Simulation summary

Within DD-RSH-CAM + a hydrogenic model with r2SCAN's band mass, an I dopant on a Te site in BiSbTe3 (P2/m) (an ordered alloy, on the 2n site with 1 Sb + 2 Bi neighbours at a mean 3.04 Å) (remark: an unsure finite-size correction; spin-orbit coupling matters here, and is left out; this method missed its lab check) is found to have an ε(0/+) − Ev of 0.47 eV and an Ec − ε(0/+) of 0.00 eV.

an N dangling bond backed by three Ga, with the N replaced by Se, near the SiO2/polar GaN interfaces (1.1 Å into the GaN from interface 2, the N face, (000-1), of GaN against SiO2) was studied in TASK (remark: one site in one model; one charge is only metastable; the same calculation in HSE06 missed its lab check), where its Et − Ev (+1/0), GaN equals -0.13 eV.

Within DFT-HSE06, interstitial-type O defect near the boundary of non-crystalline ZrO2 on non-crystalline Al2O3 (0.9 Å into the amorphous Al2O3 from interface 1, bonded to 2 Al + 1 Zr at charge +2, bonded to 3 Al at charge -2, Fermi level at the VBM of amorphous ZrO2, against O2 molecules) (remark: one site in one model; the defect moves or rebonds away from this site; not checked against measurements) is found to have an E_f (q = +2) of -2.23 eV and an E_f (q = 0) of 0.22 eV.

the breaking of the Si–N bond of SiF2-NH by a water molecule with the aid of H3PO4 in aqueous medium (silicon nitride modeled as the ring cluster SiF2NH(SiH2NH)) (3 further explicit waters, etchant at 1 mol/L, an alternative to the lowest path found, associative path) was studied in PBE0-D3(BJ)/SMD//B3LYP-D4 (remark: this method missed its lab check; ωB97M-V's Si-N barriers are far below those from measured etch rates), where its maximum Gibbs energy rise from the reactants or any minimum to a later transition state at 25 °C equals 79.2 kJ mol⁻¹.

Within DFT-r2SCAN, a Zn atom (bonded to 4 O; 3.94 Å from the defect) at an O vacancy holding one H (charge -1; as H on metal; the missing O was bonded to 1 In and 2 Zn; nearest metals Zn at 1.6 Å, Zn at 1.8 Å, In at 1.8 Å, In at 2.8 Å and Zn at 2.8 Å) in a-InGaZnO (In:Ga:Zn = 1:1:4) (remark: not checked against measurements; a learned potential made the glass; metals trap two of the electrons, and in HSE06 such forms are almost never as stable as charge +1; without the cell's charged background, about 0.2 eV higher per unit of positive charge; with the core hole its sign may differ) is found to have an initial-state Zn 1s core-level binding energy shift relative to the Zn average in the defect-free film of 0.27 eV and an initial-state Zn 1s core-level binding energy shift relative to the same atom in the defect-free structure of -0.01 eV.

Within DFT-HSE06, N on Si's site with added H near the interface of nitrided SiO2 on Si(001) (7.6 Å into the Si from interface 1) (remark: one site in one model; this method missed its lab check) is found to have an isotropic 29Si hyperfine parameter at the most spin-polarized atom in charge state +1 of -93.7 MHz.

MoO2Cl2 adsorbed on Br-terminated Si(100)-(2×1) with one Br per dimer atom (coverage 0.85 per nm², reacted: MoO2Cl2Br (with Br from the surface, on Si)) was studied in HSE06-D3//r2SCAN+rVV10 (remark: not checked against measurements; other products may be lower), where its adsorption energy with surface reaction, referenced to the gas-phase molecule (exothermic negative) equals -0.51 eV.

Within r2SCAN+rVV10, cleavage on the (11-20) plane of C (P63/mmc) (graphitic structure, cut between atomic planes 1.23 Å apart) is found to have a broken-bond density of 14.1 per nm² and a longitudinal modulus along the plane normal of 1111 GPa.

The reaction Si-O + H2 → Si-H + H-O of one molecule with one Si-O bond in glassy ZrSiO4 (at one 1.59 Å bond picked for a low transition state, with the attacked Si bonded to 4 O, and the leaving O to 1 Si and 1 Zr at an angle of 126° to the bond) was studied in transition-state theory on r2SCAN+rVV10 (remark: not checked against measurements; a learned potential made the glass; other bonds change too; the search is unsure in glasses with a metal; the highest of 2 saddles; the attacked bond doesn't fully break; no tunnelling or back reaction), where its log10(k/s⁻¹) at 400 °C, with the molecule already next to the bond equals 1.6, its log₁₀ k_eff (effective rate per bond in s⁻¹, equilibrium with 1 bar gas, 400 °C) equals -5.3, its log10(k/s⁻¹) at 900 °C, with the molecule already next to the bond equals 5.9 and its log₁₀ k_eff (effective rate per bond in s⁻¹, equilibrium with 1 bar gas, 900 °C) equals -0.3.

An O atom (bonded to 2 Ga and 1 Zn; 2.35 Å from the defect) at an O vacancy holding two H (charge +2; as one H on metal and a hydroxyl; the missing O was bonded to 2 Ga and 1 Zn; nearest metals Zn at 1.7 Å, Ga at 1.8 Å, Ga at 3.1 Å, Ga at 3.3 Å and Ga at 3.3 Å) in amorphous GaZnO_x (Ga/Zn = 2/1) was studied in HSE06 on r2SCAN geometries (remark: such values missed their lab check; a learned potential made the glass; includes a lasting rearrangement of the glass), where its ¹⁷O C_Q equals -4.16 MHz.

Within DD-PBE0 on HSE06 geometries, a P dopant on a Ge site paired with a P dopant on a Si site in zinc-blende SiGe (an ordered alloy, charge +1, spin 1/2, about C3v symmetry, nucleus: Si with 4 Ge at 2.40 Å, 7.95 Å from the atom with the most spin, mean of 3 alike) is found to have a net spin within the atom's Voronoi cell of 0.015 electrons.

A Pd dopant on an Al site in InAl7N8 (Cm) (an ordered alloy, on the 2a site with 4 N neighbours at a mean 1.91 Å) was studied in DFT-HSE06, where its closest palladium–nitrogen distance, charge state +1 equals 1.98 Å, its off-centre displacement of the Pd atom at charge +1 equals 0.02 Å, its closest palladium–nitrogen distance, charge state 0 equals 2.09 Å, its off-centre displacement of the Pd atom at charge 0 equals 0.03 Å, its closest palladium–nitrogen distance, charge state -1 equals 2.14 Å and its off-centre displacement of the Pd atom at charge -1 equals 0.04 Å.

Within PBEsol ΔSCF on r2SCAN+rVV10 geometries, a C atom (bonded to 2 H, C and Ga; C-C 1.53 Å, C-Ga 1.99 Å; one of 2 alike) of intact adsorbed GaEt3 on pristine GaAs (110) facet (coverage 0.74 per nm²) (remark: its lab check passed, but had no case like this; at best metastable, as a reacted form is lower) is found to have a binding energy Eb of the carbon 1s level with respect to the vacuum level of the surface without adsorbates (calibrated to one measured line) of 288.35 eV.

A C dopant on a Mg site in MgZn7Se8 (F-43m) (an ordered alloy) was studied in G₀W₀@r2SCAN + r2SCAN relaxation energies (remark: the host's gap may be too narrow; not converged with the cell's size; not checked against measurements), where its ε(+/2+) − Ev equals 1.23 eV and its ε(0/+) − Ev equals 1.60 eV.

The reaction NH2* + H2O → OH* + NH3 (surface group's replacement) on amorphous Si2N2O with 1.7 NH2, 3.4 OH and 3.4 NH per nm² (1.18 nm² cell) was studied in r2SCAN+rVV10 (remark: one patch of a glass that a learned potential made), where its theoretical thin-slab Eg including surface states prior to reaction equals 4.44 eV and its theoretical HOMO–LUMO gap of the thin slab at the TS (including surface states) equals 4.32 eV.

Within PBEsol (partly with r2SCAN force constants) + T-matrix and Boltzmann transport, a Gd dopant on a C site in 4H-silicon carbide (4H polytype, quasi-cubic (k) C site, charge +2, 1 unpaired electron, Gd relaxed off the site, no free-carrier scattering, 1e20 defects/cm³) (remark: the same calculation in r2SCAN missed its lab check on dopants that give free carriers; leaves out scattering by the defect's spin or reorientation; from a small supercell, whose images affect the defect strongly; rough, as its distortion may be an artifact of one k-point) is found to have a mean phonon-defect scattering rate τ⁻¹ at 2 THz from the mass perturbation VM alone of 3.4 ns⁻¹, a mean phonon-defect scattering rate τ⁻¹ at 3 THz from the mass perturbation VM alone of 38 ns⁻¹, a mean phonon-defect scattering rate τ⁻¹ at 4 THz from the mass perturbation VM alone of 480 ns⁻¹, a mean phonon-defect scattering rate τ⁻¹ at 6 THz from the mass perturbation VM alone of 150 ns⁻¹, a mean phonon-defect scattering rate τ⁻¹ at 8 THz from the mass perturbation VM alone of 63 ns⁻¹ and a mean phonon-defect scattering rate τ⁻¹ at 12 THz from the mass perturbation VM alone of 85 ns⁻¹.